DFT results

Compound; Symmetry; Theory; Result
AsLa6Sb2Te3; C2/m, No. 12; r²SCAN+rVV10; "lanthanum 5d occupation number per atom 2.1; lanthanum 4f occupation number per atom 0.2; barycentre of the filled part of the La 4f band referenced to the Fermi energy -2.11 eV; antimony 5s occupation number per atom 1.5; barycentre of the filled part of the Sb 5s band referenced to the Fermi energy -9.27 eV; antimony 5p occupation number per atom 3.7"
Cd2InLi2Pd2Sn; P-4m2, No. 115; r2SCAN meta-GGA; "indium 5p occupation number per atom 2.9; barycentre of the filled part of the In 5p band referenced to the Fermi energy -2.73 eV; tin 5s occupation number per atom 1.5; barycentre of the filled part of the Sn 5s band referenced to the Fermi energy -7.80 eV; tin 5p occupation number per atom 3.4; barycentre of the filled part of the Sn 5p band referenced to the Fermi energy -3.04 eV"
AgCuP2S6; C2/c, No. 15; r2SCAN meta-GGA; "silver 4d occupation number per atom 9.8; centroid of the occupied Ag 4d PDOS (E_VBM = 0) -3.31 eV; copper 3d occupation number per atom 9.8; centroid of the occupied Cu 3d PDOS (E_VBM = 0) -1.43 eV; phosphorus 3p occupation number per atom 2.8; sulfur 3p occupation number per atom 4.5"
F6HgRbZn; C2/m, No. 12; r2SCAN meta-GGA; "rubidium 4p occupation number per atom 6.0; barycentre of the filled part of the Rb 4p band referenced to the Fermi energy -8.34 eV; mercury 5d occupation number per atom 9.7; barycentre of the filled part of the Hg 5d band referenced to the Fermi energy -4.69 eV; zinc 3d occupation number per atom 9.8; barycentre of the filled part of the Zn 3d band referenced to the Fermi energy -3.85 eV"
H4InRb; I41/a, No. 88; r2SCAN meta-GGA; "hydrogen 1s occupation number per atom 1.2; centroid of the occupied H 1s PDOS (E_VBM = 0) -1.44 eV"
Cl6KPuU; P-31c, No. 163; r²SCAN+U; "plutonium 6d occupation number per atom 0.9; centroid of the occupied Pu 6d PDOS (E_VBM = 0) -5.86 eV; plutonium 5f occupation number per atom 5.9; centroid of the occupied Pu 5f PDOS (E_VBM = 0) -0.36 eV; chlorine 3p occupation number per atom 5.4; centroid of the occupied Cl 3p PDOS (E_VBM = 0) -5.56 eV"
Ba2CoO6U; Fm-3m, No. 225; r²SCAN+U; "uranium 5f occupation number per atom 2.5; centroid of the occupied U 5f PDOS (E_VBM = 0) -2.52 eV; oxygen 2p occupation number per atom 4.9; centroid of the occupied O 2p PDOS (E_VBM = 0) -2.67 eV"
Cu4Ni15Ta; P4/mmm, No. 123; r2SCAN meta-GGA; "tantalum 5d occupation number per atom 4.1; barycentre of the filled part of the Ta 5d band referenced to the Fermi energy -3.65 eV; nickel 3d occupation number per atom 8.8; barycentre of the filled part of the Ni 3d band referenced to the Fermi energy -2.01 eV; copper 3d occupation number per atom 9.7; barycentre of the filled part of the Cu 3d band referenced to the Fermi energy -3.02 eV"